Calculated properties

compound	symmetry	system	method	remark	result
I₆KRb₃Tl₂	C2	-	SOGGA	-	calculated E_gap 3.19 eV
ScGe2SbSe4S	Cm	-	r2SCAN+rVV10	-	V/N 24.5 Å^3/atom
F₆FeK	R3̄m	-	B3LYP	-	Voigt–Reuss–Hill shear modulus 5.54 GPa; modulus of elasticity (Hill average) 14.82 GPa; C11 23.26 GPa; C12 13.10 GPa; C13 8.66 GPa; C33 29.14 GPa
La₂Rh₃Zn	R3̄m	-	PET-MAD-S 1.6 (machine-learned potential)	-	formation energy per atom -0.75 eV atom⁻¹
CSi₆Sn	P3m1	external pressure of 5 GPa	GFN1-xTB (tight binding)	-	V/N 18.5 Å^3/atom
Al₃Fe₄	I4/mmm	-	r2SCAN+rVV10	-	V/N 12.6 Å^3/atom
VSbO5	C2/c	-	LDA+U	-	V/N 14.2 Å^3/atom
MgZnO2	Pmmn	at 8 GPa	GGA-PBEsol	without LO-TO splitting	maximum zone-center phonon frequency (no LO-TO splitting) 554 1/cm
Al₂TaZn	I4/mmm	-	HSE	-	N(E) within ~0.2 eV of EF 0.299 states/eV per atom; ⟨vF⟩ 6.364 10⁵ m/s
CCa₂I₂N₂	C2/m	-	r²SCAN	doubtful	harmonic average of the effective mass of holes over crystal directions 0.877 m_0
C₂PV₄Zn	P6̄m2	-	PET-OMAD-S (machine-learned potential)	-	C44 130.9 GPa; Voigt-Reuss-Hill Poisson ratio ν_VRH 0.256; aggregate compressional wave velocity VP 7.248 km s⁻¹; S-wave velocity of the polycrystalline material 4.152 km s⁻¹; θD from the mean sound velocity 614.1 K
CuGaHg₂Te₄	Cm	-	r²SCAN	-	average Ga-site bond length (4 nearest neighbors) 2.705 Å
LaRuCoAs2	I-4m2	on the lattice of SrRuCoAs2	HSE	-	N(E) within ~0.2 eV of EF 0.309 states/eV per atom
BaLi₂O₄Si	I4̄2m	-	rigid-ion Morse (force field)	-	Voigt–Reuss–Hill shear modulus 36.67 GPa; modulus of elasticity (Hill average) 95.69 GPa; C11 134.8 GPa; C12 82.08 GPa; C13 44.55 GPa; C33 129.3 GPa
Ga2Al2N3P	Cm	-	r²SCAN	without LO-TO splitting	maximum zone-center phonon frequency (no LO-TO splitting) 676 1/cm
AgCuSe₄SiZn	I4̄	+1% isotropic strain within the (100) plane	HSE12	-	calculated E_gap 1.79 eV